First-principles data

r2SCAN+rVV10 predicts that FrBiCl14 [P1] has a volume of 33.9 Å³ per atom. DFT (r2SCAN) predicts that Pb<sub>3</sub>Cd<sub>3</sub>(BO<sub>3</sub>)<sub>4</sub> [P6<sub>3</sub>/m, no. 176] has a calculated least direct gap with spin-orbit coupling of 3.00 eV. DFT (r2SCAN) predicts that intermetallic Ca<sub>2</sub>Pt<sub>2</sub>Ag [C2/c, no. 15] has a unscreened plasma energy of free electrons of 3.67 eV, a least unscreened plasma energy over polarisations of 3.02 eV, a lowest plasmon of 8.47 eV, a sunlight absorbed by an opaque piece of 48 %, a daylight through a 10 nm film of 33 % and a width of hyperbolic range of 0.00 eV. DFT (r2SCAN) predicts that La<sub>2</sub>Rh<sub>9</sub>B<sub>6</sub> (lanthanum rhodium boride) [P6/mmm, no. 191] has a formation energy of -0.71 eV per atom. r2SCAN+rVV10 gives C<sub>17</sub>H<sub>13</sub>NO<sub>5</sub> [P-1, no. 2] a hole mass (at 2° from b) of 6.4 m_e. DFT (r2SCAN) predicts that SrNb<sub>2</sub>O<sub>6</sub> (strontium niobium oxide) [P-31m, no. 162] has an electron density of states mass of 14 m_e, an effective density of conduction states at 300 K of 1.4e+21 per cm³, a distance to the next conduction band of 0.00 eV, a hole mass of 2.7 m_e, a hole density of states mass of 7.8 m_e and an effective density of valence states at 300 K of 5.4e+20 per cm³. r2SCAN+SOC predicts that PbTi<sub>3</sub>O<sub>7</sub> (lead titanium oxide) [P2<sub>1</sub>/m, no. 11] has a valence spin splitting of 0.00 meV, a valence spin splitting coefficient α of 0.00 eV Å, a conduction spin splitting of 0.00 meV and a conduction spin splitting coefficient α of 0.00 eV Å. r2SCAN+rVV10 gives SrNi [P63/mmc] an elastic constant (C11) of 75.9 GPa, an elastic constant (C12) of 25.9 GPa, an elastic constant (C13) of 8.4 GPa, an elastic constant (C33) of 44.3 GPa and an elastic constant (C44) of 3.9 GPa. DFT (r2SCAN) predicts that the Ho-Co-Cu compound HoCo3Cu2 [P6/mmm] has a nearest neighbours (Co–Co) of 2.42 Å, a nearest neighbours (Co–Cu) of 2.48 Å and a nearest neighbours (Ho–Cu) of 2.80 Å. DFT (r2SCAN) gives Ag<sub>2</sub>Cr<sub>2</sub>GeS<sub>6</sub> [C2/m, no. 12] a bulk modulus of 41 GPa. DFT (r2SCAN) predicts that PbLi2SiS4 [I-42m] has a hole mass (in the ab plane) of 0.52 m_e and a hole mass (along c) of 0.84 m_e. DFT (r2SCAN) predicts that intermetallic ScV<sub>2</sub>Pd<sub>9</sub> [P4/mmm, no. 123] has a magnetic moment of 0.00 μB per atom. r2SCAN+rVV10 gives lizardite-2H1 (Mg<sub>3</sub>Si<sub>2</sub>O<sub>5</sub>(OH)<sub>4</sub>) a shear modulus of 35.4 GPa, a Young's modulus of 92.4 GPa, a Poisson ratio of 0.30, a density of 2.62 g/cm³, a hydrostatic bulk modulus of 67.2 GPa and a universal anisotropy index of 6.8. Experiment gives it a density of 2560 kg/m³ (antigorite). Experiment gives Mg3Si2O5(OH)4 (chrysotile) a Young's modulus of 162 GPa (natural asbestos fibre, along fibre axis). DFT (r2SCAN) predicts that Sr<sub>3</sub>CaCu<sub>2</sub>O<sub>6</sub> (strontium calcium copper oxide) [Cm, no. 8] has an energy above hull of 11 meV/atom, a cohesive energy of 5.02 eV/atom and a density of 5.21 g/cm³. r2SCAN+rVV10 predicts that ZnAl<sub>2</sub>Te<sub>2</sub>Se<sub>2</sub> [C2, no. 5] has a hydrostatic bulk modulus of 41.6 GPa. r2SCAN+rVV10 shifted to the HSE06 gap predicts that C<sub>6</sub>H<sub>5</sub>N<sub>3</sub>O<sub>4</sub> [P-1, no. 2] has a refractive index at long wavelengths of 1.92, an electronic permittivity of 3.70, a refractive index at 589 nm of 2.06, a birefringence at long wavelengths of 0.687, a birefringence at 589 nm of 0.882 and a Abbe number of 7.4. DFT (r2SCAN) predicts that MgAlB<sub>4</sub> (magnesium aluminum boride) [Immm, no. 71] has an electrons per atom (filled shells, Al 3p) of 1.5, a band centre from the Fermi level (filled shells, Al 3p) of -7.49 eV, an electrons per atom (filled shells, B 2p) of 2.8 and a band centre from the Fermi level (filled shells, B 2p) of -4.68 eV. r2SCAN+rVV10 gives SrLa<sub>5</sub>P<sub>6</sub> (strontium lanthanum phosphide) [C2/m, no. 12] a nearest neighbours (La–P) of 2.96 Å and a nearest neighbours (Sr–P) of 3.10 Å. r2SCAN+U predicts that Ba<sub>3</sub>CuTi<sub>2</sub>O<sub>8</sub> (barium copper titanium oxide) [C2/m, no. 12] has a volume of 15.6 Å³ per atom. DFT (r2SCAN) gives intermetallic Mg<sub>3</sub>Cu<sub>2</sub>Zn [P4/mmm, no. 123] a resistivity times mean free path along worst axis of 9.97 ×10⁻¹⁶ Ω m². DFT (r2SCAN) gives ScZnAlGe2 [P3m1] a permittivity at 633 nm (ε1) of 8.2 and a permittivity at 633 nm (ε2) of 18. r2SCAN+rVV10 predicts that Sr<sub>2</sub>I<sub>3</sub>Br [C2/m, no. 12] has an electrons per atom (filled shells, I 5p) of 5.7, a band centre from the valence band top (filled shells, I 5p) of -1.02 eV, an electrons per atom (filled shells, Br 4p) of 5.8 and a band centre from the valence band top (filled shells, Br 4p) of -2.40 eV. DFT (r2SCAN) predicts that the rubidium manganese hydride Rb3MnH5 [I4/mcm] has a magnetic moment of 0.00 μB per atom. r2SCAN+rVV10 shifted to the HSE06 gap predicts that ZnRh<sub>2</sub>Te<sub>4</sub> (zinc rhodium telluride) [Fd-3m, no. 227] has a direct absorption at 589 nm of 43 per μm and an efficiency of an ideal solar cell 0.5 μm thick by direct absorption of 7.5 %. DFT (r2SCAN) predicts that CoRhGe (cobalt rhodium germanide) [P4/nmm, no. 129] has an electrons per atom (filled shells, Co 3d) of 7.8, a band centre from the Fermi level (filled shells, Co 3d) of -2.58 eV, an electrons per atom (filled shells, Rh 4d) of 8.4, a band centre from the Fermi level (filled shells, Rh 4d) of -2.55 eV, an electrons per atom (filled shells, Ge 4s) of 1.4 and a band centre from the Fermi level (filled shells, Ge 4s) of -9.85 eV. r2SCAN+U gives AgNiNpO6 [P-31c] a states at Fermi level with spin-orbit coupling of 0.37 per eV per atom. r2SCAN+rVV10 gives Ca3AsBr3 [Pm-3m] a gap slope with pressure of -51.8 meV/GPa, a calculated gap slope with log volume of 2.06 eV, a calculated least direct gap slope with log volume of 2.06 eV and a hydrostatic bulk modulus of 39.7 GPa. DFT (r2SCAN) predicts that TiTa3V8 [P3m1] has a colour CIELAB (L*) of 84, a colour CIELAB (a*) of -2, a colour CIELAB (b*) of 1 and a colour CIELAB (C*) of 2. DFT (r2SCAN) predicts that intermetallic La<sub>4</sub>IrCu [P2<sub>1</sub>/m, no. 11] has a colour CIELAB (L*) of 81, a colour CIELAB (a*) of 0.00, a colour CIELAB (b*) of 13 and a colour CIELAB (C*) of 13. DFT (r2SCAN) gives intermetallic Fe<sub>5</sub>Co<sub>3</sub> [C2/m, no. 12] a resistivity times mean free path along worst axis of 10.3 ×10⁻¹⁶ Ω m² and a spin polarisation of current of 72 %. DFT (r2SCAN) predicts that intermetallic Sr<sub>2</sub>AuZn<sub>3</sub>Sn<sub>4</sub> [P-4m2, no. 115] has a states at the Fermi level of 0.27 per eV per atom. hybrid DFT (HSE06) gives LaTeO4F [C2/m] a calculated least direct gap of 5.05 eV, a calculated band gap with spin-orbit coupling of 5.06 eV and a calculated least direct gap with spin-orbit coupling of 5.06 eV.